## Mo$_{3}$TaN$_{4}$ [C2/m]
DFT-PBEsol results
enthalpy of formation: -0.74 eV atom⁻¹

## 2H-TaS$_{2}$, isolated sheet, 1L
optB88-vdW results
remark: doubtful: it includes the strain energy of another functional's geometry
enthalpy of formation: -1.20 eV atom⁻¹

## Rh$_{4}$CuZnO$_{8}$ [F-43m]
MACE-MPA-0 (machine-learned potential) results
enthalpy of formation: -0.94 eV atom⁻¹

## In$_{2}$O$_{3}$ [C2/m]
DFT (LDA) results
remark: doubtful: it includes the strain energy of another functional's geometry
enthalpy of formation: -1.80 eV atom⁻¹
experiment: In2O3 (Ia-3): formation enthalpy = -221.3 kcal/mol (298 K)

## ordered Hf$_{0.5}$Ti$_{0.5}$B [Pmn2$_{1}$]
r2SCAN+SOC results
remark: doubtful: it includes the strain energy of another functional's geometry
enthalpy of formation: -0.81 eV atom⁻¹

## In$_{3}$ZrN$_{4}$ [Pm-3m]
DFT-PBE results
enthalpy of formation: -0.04 eV atom⁻¹

## ordered Ta$_{0.25}$Nb$_{0.75}$C [Pm-3m]
LAK results
enthalpy of formation: -0.65 eV atom⁻¹

## wurtzite-stannite Cu$_{2}$CdSiSe$_{4}$
DFT-PBE results
remark: doubtful: it includes the strain energy of another functional's geometry
enthalpy of formation: -0.37 eV atom⁻¹